Calculated properties

Compound  Space group  Functional  Magnetic moment per atom [Bohr magnetons per atom]
MoSi2O6  C2/m  r2SCAN+rVV10  0.00